thermal ALD of Ru on Ru(0001) from [RuCl2(CO)3]2, then H2, doses: 10 Pa for 2 s then 100 Pa for 10 s, with 5 s purges / a mean-field microkinetic model on rev-vdW-DF2 (worse than guessing on published processes) (remark: this model missed its lab check; the model has no sink for the precursor's carbon, so any that stays limits growth; unlimited, CVD-like growth from an endless supply of gas) / net Ru growth per cycle (400 °C) 21 atoms/nm²